DFT results

r²SCAN run on AgCuRb2Se4Zn2 (C2/m), uniaxial strain ∥ [100]: -0.8% finished: strain-induced change in total energy = 0.160 meV per atom, uniaxial stress σ (positive in tension) = -0.237 GPa
SevenNet-0+D3(BJ) (machine-learned potential) run on Al6InN7 (R3m), uniaxial strain ∥ [0001]: +1% finished: strain-induced change in total energy = 1.244 meV per atom, uniaxial stress σ (positive in tension) = 3.572 GPa
GGA-PBEsol run on AlB7N8 (P3m1), (0001) in-plane biaxial strain of -0.5% finished: strain-induced change in total energy = 1.020 meV per atom, ⟨σ∥⟩ (tension positive) = -4.659 GPa
BEEF-vdW run on Tl2Pb2S3 (C2/m), +1% biaxial strain in the (001) plane finished: strain-induced change in total energy = 0.987 meV per atom, ⟨σ∥⟩ (tension positive) = 0.537 GPa